Simulation summary

Formula, Symmetry, Functional, Width of the hyperbolic range of photon energy [eV], Chroma C*, Lightness L*, Redness a*, Yellowness b*, Least plasma energy over polarisations [eV]
tetragonal P2 Rb1 Rh2, I4/mmm, r2SCAN+rVV10, 0.28, 10, 65, 0.00, -10, 1.10